[transition-state theory on HSE06-D3(BJ)//r2SCAN+rVV10 with a CCSD(T) cluster correction] α-cristobalite SiO2(101) with 4.9 single silanols per nm², reaction O-InMe2* + H2O2 → O-InMe(OMe)* + H2O (oxidant's insertion; following O-H* + InMe3 → O-InMe2* + CH4; the grafted In is bonded to one O and one OH of the surface), 1.63 nm² cell (remark: not checked against measurements; a higher saddle may lie on the way; other bonds change too): common logarithm of the rate coefficient in s⁻¹ for reaction from the adsorbed state at T = 300 °C = 1.9, common logarithm of the rate coefficient in s⁻¹ for reaction from the adsorbed state at T = 400 °C = 3.7
[HSE06] monoclinic hafnium(IV) oxide (space group P2_1/c), Nb-for-Hf substitution paired with a Sr-for-Hf substitution (Nb_Hf–Sr_Hf), in its lowest form at each charge (remark: the pair may not be bound; not checked against measurements): trace of the relaxation volume tensor for q = -3, E_F at the VBM = 16.7 Å3, ΔV_rel (q = -3, E_F = E_C) = 16.5 Å3